[PBEsol ΔSCF on r²SCAN+rVV10 geometries] fluorinated monoclinic HfO2(-111) with a surface F density of 18.3 × 10¹⁴ cm⁻², surface Hf atom (bonded to 4 F and 4 O; 2.2 Å below the adsorbate-free surface's top heavy atom) beside intact adsorbed SiH2(NHtBu)2, coverage = 0.76/nm2 (remark: its lab check passed, but had no case like this; the surface is metastable, as it has a lower form; its calibration, in a metal, may not carry over; a bond of the surface opens; less sure, as electrons probably drifted into a level that the hole pulls down; less sure for a transition metal in a compound): Hf 4f7/2 core-level binding energy (CLBE, from the surface's pre-adsorption vacuum level, aligned to one measured peak) = 24.28 eV